Ni2Rh3O8 [R-3m, No. 166] by r2SCAN+U => volume 12 Å³/atom
ThIrSb [F-43m, No. 216] by HSE06 => strongest Raman line above 50 cm⁻¹ in HSE06 104 cm⁻¹, scattering efficiency of the strongest Raman line above 50 cm⁻¹ in HSE06 31333.8 10⁻⁹ per cm and steradian, scattering efficiency of all the Raman lines above 50 cm⁻¹, longitudinal ones aside, in HSE06 33495.4 10⁻⁹ per cm and steradian, share of the strongest Raman line in the spectrum's area, in HSE06 94 %, highest vibration at Γ, without the longitudinal shift, in HSE06 157 cm⁻¹
Mn2NTe [P4/nmm, No. 129] by r2SCAN => net moment 0.5 μB/atom
Pt3TiO8 [P-1, No. 2] by r2SCAN+U => energy of formation -1.3 eV/atom
Sr3PbO4 [I-43m, No. 217], carriers: holes by HSE06 with spin-orbit coupling where it matters, averaged at 300 K, over all directions => mean hole mass in HSE06 0.27 mₑ
YSiBr5 [P21/m, No. 11] by HSE06 => calculated least direct gap 2.55 eV, calculated band gap with spin-orbit coupling 2.54 eV
LiCaO [P42/mmc, No. 131] by r2SCAN => bulk modulus 60 GPa
NaSnSi2As3 [P63] by r2SCAN => bulk modulus 47 GPa
CaMg5Ta2O2N6 [Pc, No. 7] by PBEsol => bulk modulus 145 GPa
Ti4SiC3 [P63/mmc, No. 194] by PBEsol => volume 11 Å³/atom
PaSn4 [I4/m], (231) surface by r2SCAN => surface energy 0.7 J/m2
TaSe3 [P21/m] by r2SCAN, from the optical spectrum => plasma energy of the free electrons 1.86 eV
AlV7O16 [C2/c, No. 15] by r2SCAN+U => volume 10 Å³/atom
CsAu2Cd2 [I4/mmm, No. 139] by r2SCAN+rVV10 => net moment 0.0 μB/atom
Ca8Cr3IrV4O24 [P-1, No. 2] by r2SCAN+U => energy of formation -2.8 eV/atom
RbNbO3 (rubidium niobate) [P4mm, No. 99] by r2SCAN => Debye mean of the sound speeds 2.76 km/s, highest sound speed in any direction 6.79 km/s, lowest sound speed in any direction 1.65 km/s, acoustic impedance of a polycrystal 22.1 MRayl, least lattice thermal conductivity at 300 K by Cahill's model 0.80 W/(m K)